Compound  System  Method  Remark  Result
substitutional Pt on the Ni site at the NiGe(010)/Ge(001) interface  sheet concentration of 1.55×10¹⁴ atoms/cm²  HSE06  a coarse k-mesh; an idealized interface; the same calculation in r2SCAN failed its lab check  change in n-type Schottky barrier height (doped − undoped) -0.03 eV
Ar(110)/ZnO(112̄0) junction  -  r2SCAN+rVV10 with HSE06 band edges  -  E_v(film) - E_v(substrate) -4.44 eV; E_c(film) - E_c(substrate) 3.45 eV